We ran r²SCAN on SrF2 [Fm-3m, #225] (fluorite-type structure, in tension along [110], other stresses relaxed) and found that its bond distance r_Sr–F (bond with the largest elongation, ε_tensile = 12.5%) is 2.679 Å.